(010) disodium acetylide surface (Immm), 16.2-Å-thick slab
functional: HSE12
ionization potential: 6.3 eV

Pt2S3Se (Cm), sheet, 2 layers
functional: rVV10
remark: doubtful
ionization potential: 6.0 eV

MnTa2F12, sheet
functional: r²SCAN+rVV10
ionization potential: 7.4 eV

AlInSrTe4, (100)-oriented slab, thickness: approx. 12 Å, indexing: ordered cell
functional: HSE06
ionization potential: 6.0 eV

(11-20) HgLiKF6 surface (P312), 8.1-Å-thick slab
functional: mBEEF
remark: doubtful: the cells may differ in a second way, such as a distortion that only some of them made, so their differences needn't come from the stated change
ionization potential: 8.2 eV

InSbS4 (P2/m), sheet, 1 layer
functional: r²SCAN+rVV10
ionization potential: 6.6 eV

(001) GaHg2CsTe4 surface (I222), 4.7-Å-thick slab
functional: PBEsol+D3
ionization potential: 5.1 eV

(11-20) ZnCd3MgTe5 surface (R3m), 6.8-Å-thick slab
functional: r²SCAN
ionization potential: 5.6 eV

MnMg2Cl6, neutral point defect Mg_Cl (next to 2 Mg and 1 Mn) in a sheet, 27-site supercell
functional: r²SCAN+rVV10
remark: doubtful
ionization potential: 4.3 eV

(101) Sn3Y4La2O2 surface (I4/mmm), 9.1-Å-thick slab
functional: MS1
ionization potential: 2.6 eV

(010) In5N2P3 surface (Cm), 5.8-Å-thick slab
functional: PBEsol
ionization potential: 5.2 eV

(010) HgCdMg2Se4 surface (Cm), 6.4-Å-thick slab
functional: LDA
ionization potential: 6.0 eV

BiAuO2, (001)-oriented slab, film thickness ~12 Å, plane indexed on the ordered lattice, Y replacing the outermost Bi atoms
functional: PBEsol
ionization potential: 4.4 eV

(11-20) Mn2PbCl6 surface (P-31m), 9.7-Å-thick slab
functional: r²SCAN
ionization potential: 6.4 eV

(001) Rb5ClI4 surface (Immm), 12.7-Å-thick slab
functional: PBEsol
ionization potential: 5.0 eV

(100) Al2BaTe4 surface (P4/nbm), 8.4-Å-thick slab
functional: HISS
ionization potential: 6.4 eV

(010) Ga5PAs3Sb surface (Cm), 8.1-Å-thick slab
functional: HISS+SOC
ionization potential: 5.6 eV

NaBeP (P-6m2), (11-20) surface, 20.1 Å film
functional: r²SCAN
ionization potential: 4.1 eV

(100) mercury(II) sulfide surface (Pmmn), 4.2-Å-thick slab
functional: r²SCAN
ionization potential: 6.1 eV
experiment: HgS (phase not stated): ionisation energy 5.9 eV (photoelectric threshold)

In3P2As (P63mc), (10-10) surface, 7.3 Å film
functional: mBEEF
ionization potential: 5.4 eV

Ca2SCl2 (R-3m), sheet, 3 layers
functional: HSE06+D3
ionization potential: 7.8 eV

C2N2H5Cl (Cmc2_1), ultrathin sheet, 2 layers thick
functional: HSE06+D3
remark: doubtful
ionization potential: 8.3 eV

bismuth tellurium chloride (P6_3mc), ultrathin sheet, 2 layers thick
functional: r²SCAN+D3(BJ)
remark: doubtful
ionization potential: 5.3 eV

Ca3SiO4Br2 (P-1), (110) surface, 8.8 Å film
functional: r²SCAN
ionization potential: 6.1 eV